tetragonal CdP$_2$ was studied in r2SCAN meta-GGA, where its total (electronic + ionic) dielectric constant equals 10.7.

Within r2SCAN and HSE06, TbCu(SO4)(OH)3 in Pnma, No. 62 is found to have a total (electronic + ionic) dielectric constant of 7.7.

Within r2SCAN meta-GGA, InGaSnO$_5$ in P2/m is found to have a total (electronic + ionic) dielectric constant of 9.8.

Within r2SCAN+U and HSE06, CsVF$_4$ in P2/c is found to have a total (electronic + ionic) dielectric constant of 7.0.